Calculated properties

Formula; System; Theory; Remark; Result
elementary step MoO2Cl2* → MoO2Cl* + Cl* on Mo3Si(110) (Si termination) with N(CH3)2 pre-adsorbed at 3.7 per nm²; 1.35 nm² cell; harmonic transition-state theory on RPBE//rev-vdW-DF2; "the layer rearranges into a higher form than its reference, and a lower one may exist; the search may have missed a lower arrangement of the layer; may be too fast, as any rise to the separated fragments isn't counted"; log₁₀ of the reaction probability per gas-surface collision at 300 °C, without blocking by the layer -16.1
dissociation of adsorbed H2O2 into 2 adsorbed OH on Mo(110) with 4.5 preadsorbed N(CH3)2 per nm²; 1.12 nm² cell; harmonic transition-state theory on rev-vdW-DF2; "this method missed its lab check on clean surfaces' barriers; the layer rearranges into a higher form than its reference, and a lower one may exist; any barrier to entering the layer is left out; only an estimate, as no saddle converged"; log₁₀ of the reaction probability per gas-surface collision at 300 °C, without blocking by the layer -0.2
the reaction (CH3)2NNH2* → N(CH3)2* + NH2* on Ir(111) precovered with 1.9 (MeCp) per nm²; 1.61 nm² cell; harmonic transition-state theory on rev-vdW-DF2; "this method missed its lab check on clean surfaces' barriers; any barrier to entering the layer is left out; may be too fast, as any rise to the separated fragments isn't counted"; log₁₀ of the reaction probability per gas-surface collision at 300 °C, without blocking by the layer 0.0
the reaction SiHCl3* → SiCl3* + H* on Ni/Si-terminated NiSi(111) precovered with 1.7 CH2CHCH2 per nm²; 1.16 nm² cell; harmonic transition-state theory on rev-vdW-DF2; "this method missed its lab check on clean surfaces' barriers; any barrier to entering the layer is left out; may be too fast, as any rise to the separated fragments isn't counted"; log₁₀ of the reaction probability per gas-surface collision at 300 °C, without blocking by the layer -1.9
the reaction HCOOH* → COOH* + H* on Ru(10-15) precovered with 0.6 cymene per nm²; 1.69 nm² cell, cymene: p-cymene; harmonic transition-state theory on optB88-vdW//rev-vdW-DF2; "the same calculation in rev-vdW-DF2 missed its lab check on clean surfaces' barriers; the search may have missed a lower arrangement of the layer; any barrier to entering the layer is left out"; log₁₀ of the reaction probability per gas-surface collision at 300 °C, without blocking by the layer 0.0
the reaction RhCl3* → RhCl2* + Cl* on Rh(111) precovered with 23.8 B per nm²; 1.01 nm² cell; harmonic transition-state theory on rev-vdW-DF2; "this method missed its lab check on clean surfaces' barriers; the layer has a lower arrangement that the search missed; the saddle has no imaginary mode on a rigid slab; the surface itself rearranges; counts from the reactant's rearranged layer; the saddle is mainly another motion than the bond's breaking; may be too fast, as any rise to the separated fragments isn't counted"; common logarithm of the reaction probability per molecule striking the surface from the gas at 300 °C 0.0